Calculated properties

Within r2SCAN meta-GGA, one H sitting in an O vacancy of amorphous In-Ti oxide having In:Ti = 5:1 (defect charge +1, H lying 2.46 Å from the closest O and bound to Ti at 1.84 Å and to In at 2.12 and 2.18 Å) (remark: a learned potential made the glass; this method's wavenumbers just missed their lab check) is found to have a highest harmonic wavenumber of H of 1396 cm-1 and a Bader charge of H of -0.52 e.
H interstitial in amorphous In-Ta-O (In:Ta = 5:1) (charge: -1, H–In bonds: 1.75 Å and 2.21 Å, nearest O to H: 2.23 Å) was studied in r2SCAN meta-GGA (remark: a learned potential made the glass; this method's wavenumbers just missed their lab check), where its highest harmonic wavenumber of H equals 1734 cm-1 and its Bader charge of H equals -0.37 e.
an O vacancy holding one H in amorphous In-Ga-Mg oxide (In:Ga:Mg = 1:1:1) (charge -1, with H bonded to In at 1.80 Å, Mg at 2.24 Å, and 2.77 Å from the nearest O) was studied in r2SCAN meta-GGA (remark: a learned potential made the glass; this method's wavenumbers just missed their lab check), where its highest harmonic wavenumber of H equals 1567 cm-1 and its Bader charge of H equals -0.51 e.
Within r2SCAN meta-GGA, H_i defect in amorphous In-Sn-Zn oxide, cation ratio In:Sn:Zn = 1:1:1 (charge state -1, H bonded to Zn (1.64 Å) and In (1.85 Å), closest O 2.83 Å away from H) (remark: a learned potential made the glass; this method's wavenumbers just missed their lab check) is found to have a highest harmonic wavenumber of H of 1688 cm-1 and a Bader charge of H of -0.42 e.
an O vacancy holding one H in amorphous SnO2 (charge -1, with H bonded to Sn at 1.70 Å, and 2.57 Å from the nearest O) was studied in r2SCAN meta-GGA (remark: a learned potential made the glass; this method's wavenumbers just missed their lab check), where its highest harmonic wavenumber of H equals 1984 cm-1 and its Bader charge of H equals -0.32 e.
Within r2SCAN meta-GGA, interstitial H in amorphous In2O3 (in cells of 150 atoms) (charge: -1, H–In bonds: 1.81 Å and 2.03 Å, nearest O to H: 2.27 Å) (remark: a learned potential made the glass; this method's wavenumbers just missed their lab check) is found to have a highest harmonic wavenumber of H of 1519 cm-1 and a Bader charge of H of -0.45 e.
Within r2SCAN meta-GGA, one H sitting in an O vacancy of amorphous In-Sn oxide having In:Sn = 5:1 (charge: +1, H–In bonds: 1.93 Å and 2.14 Å, nearest O to H: 2.56 Å) (remark: a learned potential made the glass; this method's wavenumbers just missed their lab check) is found to have a highest harmonic wavenumber of H of 1214 cm-1 and a Bader charge of H of -0.50 e.
interstitial H in amorphous In-Si-Zn oxide (In:Si:Zn = 3:1:2) (charge -1, with H bonded to Zn at 1.62 Å, In at 1.98 Å, In at 2.37 Å, and 2.50 Å from the nearest O) was studied in r2SCAN meta-GGA (remark: a learned potential made the glass; this method's wavenumbers just missed their lab check), where its highest harmonic wavenumber of H equals 1529 cm-1 and its Bader charge of H equals -0.47 e.